Computed values

Rb2CaH4 (I4/mmm, no. 139), temperature: 600, bands: hse06, doping: 21 by Boltzmann transport at a constant relaxation time (r2SCAN's bands fitted to HSE06's, with spin-orbit coupling) => thermoelectric power for 10²¹ electrons/cm³ at 600 K assuming a constant relaxation time -91 μV/K, electron transport effective mass at 600 K and a carrier density of 10²¹ cm⁻³ 0.84 mₑ, electron complexity factor at 600 K and n = 10²¹ cm⁻³ 2.6, peak thermoelectric power factor (PF) for electrons at 600 K with a constant relaxation time of 10 fs 33.6 μW/(cm K²), doping-optimised n-type power factor along the most favourable axis at 600 K for a 10 fs scattering time 49.6 μW/(cm K²), n-type power factor anisotropy at 600 K (best-axis peak over worst-axis value at the same doping) 32.7
Ba2ZnCl6 (Fm-3m, no. 225), temperature: 600, doping: 21 by a constant relaxation time in r2SCAN => thermoelectric power for 10²¹ electrons/cm³ at 600 K assuming a constant relaxation time -51 μV/K, thermopower at 600 K for hole doping of 10²¹ cm⁻³ within the constant scattering time approximation 184 μV/K